DFT results

With PW6B95-D3(BJ)//ωB97X-D3(BJ), we obtain for the reactant complex (RC) in the gas-phase oxidative addition of H2S at the Ir centre of Ir(acac)(CO), yielding IrH(acac)(SH)(CO) (singlet; acac: acetylacetonate) (remark: not checked against measurements) an enthalpy change from the free reactants at 298 K of -176.3 kJ mol⁻¹. With r2SCAN ΔSCF on r2SCAN+rVV10 geometries, we obtain for an N atom (bonded to 2 C and Ta; one of 3 alike) of intact adsorbed Ta(NMe2)5 on clean monoclinic HfO2(-111) surface (coverage 0.76 per nm²) (remark: not checked against measurements; partly dissociated, with a bond stretched by over 18%) a core-level N 1s binding-energy shift relative to N bonded to 2 C and Ta in gaseous Ta(NMe2)5, a mean over 5 such atoms of 0.40 eV, an initial-state part of the N 1s shift relative to N bonded to 2 C and Ta in gaseous Ta(NMe2)5, a mean over 5 such atoms of 1.41 eV and a ΔE_FS(N 1s) relative to N bonded to 2 C and Ta in gaseous Ta(NMe2)5, mean over 5 such atoms of -1.01 eV.